Calculated properties

Within r2SCAN, V(Se)^× in ordered PbSe0.5Te0.5 (P4mm) (32-atom supercell, elemental reference states) is found to have a ΔE_f of 2.53 eV.

SrPd2Ge2(100) surface (I4/mmm) (8.7 Å thick film) was studied in PBEsol, where its E_vac − E_F equals 3.87 eV.

Within PBE, O(F) in PbFCl (P63/mmc) (doped with 25% oxygen) is found to have an a-axis length of 4.171 Å, a length of lattice vector c of 8.547 Å, a ⟨d⟩ from the doped site to its 3 NNs of 2.408 Å and a ΔV_atom/V_atom of -1.050 %.

Within PBEsol, CdHgSTe (P3m1) is found to have a cell volume per atom of 29.7 Å³ per atom.